DFT results

BLYP run on Cs2AuBr7 in I4/mmm, (100) face, 11.9 Å film (remark: doubtful: it includes the strain energy of another functional's geometry) finished: surface energy = 0.08 J/m2
BLYP run on NiSnSb2 in P3m1, (11-20) face, 4.1 Å film finished: surface energy = 0.26 J/m2
TM run on TaNi in P4/nmm, (001) surface, 11.5 Å film (remark: doubtful: it includes the strain energy of another functional's geometry) finished: surface energy = 3.76 J/m2
HSE run on YZnGa3 in I4mm, (100) face, 12.5 Å film (remark: doubtful: it includes the strain energy of another functional's geometry) finished: surface energy = 0.73 J/m2